DFT results

ordered Hf$_{0.5}$Zr$_{0.5}$O$_2$ [Pc, monoclinic], defect pair of a silicon-for-hafnium substitution and an oxygen vacancy, polar orthorhombic phase, Hf and Zr in alternate (001) planes, charge -1, at a 3-fold site of O, C1 symmetry, atom: the defect's Si, with 2 O as neighbours by r²SCAN -> O–Si–O bond angle 99 °